{"formula": "tetragonal Sr4GaAs4 (strontium gallium arsenide)", "sg": "P4_2/nmc, #137", "xc": "r2SCAN+rVV10", "density of electronic states at εF [per eV per atom]": 0.52}
{"formula": "monoclinic TlPbO2Br", "sg": "P2_1/m, #11", "xc": "r2SCAN+rVV10", "electron effective mass m* [m0]": 1.50}
{"formula": "monoclinic Sc3Zr2N4 (scandium zirconium nitride)", "sg": "C2/m, #12", "xc": "r2SCAN", "single-crystal elastic constant C11 [GPa]": 337, "single-crystal elastic constant C12 [GPa]": 88.3, "single-crystal elastic constant C13 [GPa]": 109, "single-crystal elastic constant C22 [GPa]": 356, "single-crystal elastic constant C23 [GPa]": 92.6, "single-crystal elastic constant C33 [GPa]": 390}
{"formula": "tetragonal intermetallic Nb3Ir2Pt", "sg": "P4/mmm, #123", "xc": "r2SCAN", "remark": "metallic, and in good metals electrons carry most of the heat", "K/G": 2.39, "P-wave velocity VP [km/s]": 5.26, "transverse speed of sound [km/s]": 2.73, "average sound speed v_avg [km/s]": 3.05, "Debye temperature (ΘD) [K]": 361, "glass limit of κ_lat [W/mK]": 0.94}
{"formula": "orthorhombic CsTm2Cu3Se5 (cesium thulium copper selenide)", "sg": "Cmcm, #63", "xc": "r2SCAN", "formation energy per atom [eV/atom]": -1.31}
{"formula": "rhombohedral Y3IrO6 (yttrium iridium oxide)", "sg": "R-3, #148", "xc": "r2SCAN shifted to the HSE06 gap", "refractive index at 589 nm (E ⊥ c)": 2.13, "refractive index n in the crystallographic c direction at λ = 589 nm": 2.07}
{"formula": "hexagonal intermetallic BaRhCu", "sg": "P-6m2, #187", "xc": "r2SCAN", "zz component of the Cu electric-field-gradient tensor in its principal axis system [×10²¹ V/m²]": 0.97, "ηQ(Cu)": 0.00, "magnitude of the Cu quadrupole coupling constant [MHz]": 5.17, "highest Cu NQR frequency [MHz]": 2.59}
{"formula": "rhombohedral intermetallic SrPdCu2Ga4", "sg": "R-3m, #166", "xc": "r2SCAN", "bulk modulus B [GPa]": 76}
{"formula": "triclinic CsCuMnBr6 (cesium copper manganese bromide)", "sg": "P1, #1", "xc": "r2SCAN+U+rVV10", "electron effective mass me* (10° off the b-axis) [m0]": 7.8, "electron effective mass m* along a direction tilted 17° from the reciprocal axis a* [m0]": 16, "me* at 9° from the ab-plane normal [m0]": 50}
{"formula": "monoclinic (NO2)ClO4", "sg": "C2/c, #15", "xc": "r2SCAN+rVV10", "average Bader charge of N [e]": 1.04, "average Bader charge of Cl [e]": 3.35, "average Bader charge of O [e]": -0.73}
{"formula": "K3PuSi2O7", "sg": "Cmcm", "xc": "r2SCAN", "absolute value of the spin moment μS at the Pu site (SOC included) [Bohr magnetons]": 4.27, "net spin magnetic moment including spin–orbit interaction [μB per formula unit]": 4.86}
{"formula": "Zr5Ni4Al", "sg": "P4/m", "xc": "r2SCAN", "Re εr at 633 nm wavelength": -1.5, "ε2 at 633 nm": 23}